First-principles data

Calculations on the reaction Zr* + 4 F* + 4 HCl(g) → Zr vacancy + ZrCl4(g) + 4 HF(g) at a top Zr atom (originally bonded to 6 F) on amorphous ZrF4 (1.39 nm² cell) with RPBE//r2SCAN+rVV10 (remark: r2SCAN+rVV10 missed its lab check on which materials etch; one site of one small amorphous model) yield an overall reaction energy per atom removed of 2.30 eV.
With rev-vdW-DF2//r2SCAN+rVV10, we obtain for the reaction Hf* + 4 Cl* + 2 Hacac(g) → Hf vacancy + HfCl2(acac)2(g) + 2 HCl(g) at a top Hf atom (originally bonded to 4 O and 3 Cl) on chlorinated (-111) facet of m-HfO<sub>2</sub> carrying 9.2 Cl per square nanometre (periodic surface cell, 1.31 nm² in area) (remark: r2SCAN+rVV10 missed its lab check on which materials etch; includes the strain of a crowded layer; may include a rearrangement of the surface) an overall reaction energy per atom removed of -0.02 eV.
With r2SCAN+rVV10, we obtain for the reaction Cu* + I* + TMEDA(g) → Cu vacancy + CuI(TMEDA)(g) (TMEDA = tetramethylethylenediamine) at a top Cu atom (originally bonded to 3 I) on CuI(110) surface (periodic surface cell, 1.52 nm² in area) (remark: not checked against measurements; includes a rearrangement of the surface; the vacancy's form may be peculiar to r2SCAN+rVV10) an overall reaction energy per atom removed of 1.42 eV.
Calculations on the reaction Mg* + 2 Cl* + PEt3(g) → Mg vacancy + MgCl2(PEt3)(g) at a top Mg atom (originally bonded to 5 Cl) on MgCl<sub>2</sub>(10-14) surface (periodic surface cell, 1.56 nm² in area) with RPBE//r2SCAN+rVV10 (remark: not checked against measurements) yield an overall reaction energy per atom removed of 1.04 eV.